Simulation summary

At the r²SCAN level, Mn2Fe3Pt2Ni [Pmm2] (at 6 GPa) (remark: not the ground state) shows a net magnetic moment μ of 2.30 Bohr magnetons per atom.
At the SOGGA level, MgFeCl6 [R-3] (spins alternating (10-10) planes) shows a net magnetic moment μ of 0.00 Bohr magnetons per atom.
According to HSE06, CuCo5 [Cmmm] (+2.25% biaxial strain in the (100) plane) has a net magnetic moment μ of 1.61 Bohr magnetons per atom.
According to r²SCAN, U2Fe3Al [P63/mmc] (remark: doubtful) has a net magnetic moment μ of 0.33 Bohr magnetons per atom.